Cu3Fe2Pt2 (space group #12)
functional: r2SCAN
elastic constant C46: 2.5 GPa

ε-Ag3Sn
functional: r2SCAN
elastic constant C44: 21.2 GPa
elastic constant C55: 28.8 GPa
elastic constant C66: 31.2 GPa

C11H11FO2 (space group #4)
functional: r2SCAN+rVV10
elastic constant C11: 22.0 GPa
elastic constant C12: 8.0 GPa
elastic constant C13: 10.0 GPa
elastic constant C22: 15.1 GPa
elastic constant C23: 10.6 GPa
elastic constant C33: 23.7 GPa

Mn2O8P2Sr (space group #2)
functional: r2SCAN+U
elastic constant C44: 33.9 GPa
elastic constant C55: 31.1 GPa
elastic constant C66: 34.4 GPa
elastic constant C14: -3.1 GPa
elastic constant C15: -3.6 GPa
elastic constant C16: -1.1 GPa

Hf2Sb3Te (space group #8)
functional: r2SCAN+rVV10
elastic constant C11: 188 GPa
elastic constant C12: 66.6 GPa
elastic constant C13: 47.2 GPa
elastic constant C22: 113 GPa
elastic constant C23: 49.2 GPa
elastic constant C33: 157 GPa

monoclinic dibarium magnesium disilicate
functional: r2SCAN
elastic constant C44: 31.3 GPa
elastic constant C55: 42.2 GPa
elastic constant C66: 30.4 GPa
elastic constant C15: -19.4 GPa
elastic constant C25: 5.8 GPa
elastic constant C35: -12.5 GPa

Al5BaPdRh (space group #44)
functional: r2SCAN
elastic constant C44: 36.3 GPa
elastic constant C55: 40.0 GPa
elastic constant C66: 63.4 GPa

RbKCO3 (space group C2/c)
functional: r2SCAN
remark: elastically unstable
elastic constant C46: -3.7 GPa

InPtRh2 (space group #123)
functional: r2SCAN
elastic constant C11: 295 GPa
elastic constant C12: 161 GPa
elastic constant C13: 191 GPa
elastic constant C33: 269 GPa
elastic constant C44: 120 GPa
elastic constant C66: 94.3 GPa

two-layer pseudowollastonite (monocalcium silicate) (space group #15)
functional: r2SCAN
elastic constant C44: 68.6 GPa
elastic constant C55: 71.9 GPa
elastic constant C66: 47.5 GPa
elastic constant C15: -3.9 GPa
elastic constant C25: -3.0 GPa
elastic constant C35: 5.6 GPa

Ca5Sn5Zn2 (space group #71)
functional: r2SCAN
elastic constant C44: 18.4 GPa
elastic constant C55: 36.0 GPa
elastic constant C66: 32.6 GPa

C30H32N2 (space group #2)
functional: r2SCAN+rVV10
elastic constant C24: 3.9 GPa
elastic constant C25: -1.4 GPa
elastic constant C26: -0.9 GPa
elastic constant C34: -4.6 GPa
elastic constant C35: 3.8 GPa
elastic constant C36: -1.8 GPa

elemental phosphorus (space group #164)
functional: r2SCAN+rVV10
elastic constant C11: 182 GPa
elastic constant C12: 21.0 GPa
elastic constant C13: 7.0 GPa
elastic constant C33: 18.6 GPa
elastic constant C44: 9.4 GPa
elastic constant C14: -1.2 GPa

Sr5Rh2Bi (space group I4/mcm)
functional: r2SCAN
elastic constant C11: 54.4 GPa
elastic constant C12: 30.0 GPa
elastic constant C13: 20.3 GPa
elastic constant C33: 41.1 GPa
elastic constant C44: 21.3 GPa
elastic constant C66: 22.2 GPa

TiZr (space group #38)
functional: r2SCAN
elastic constant C11: 176 GPa
elastic constant C12: 86.9 GPa
elastic constant C13: 66.0 GPa
elastic constant C22: 136 GPa
elastic constant C23: 72.9 GPa
elastic constant C33: 164 GPa

HfN2Ta (space group #57)
functional: r2SCAN
elastic constant C11: 596 GPa
elastic constant C12: 180 GPa
elastic constant C13: 161 GPa
elastic constant C22: 600 GPa
elastic constant C23: 162 GPa
elastic constant C33: 604 GPa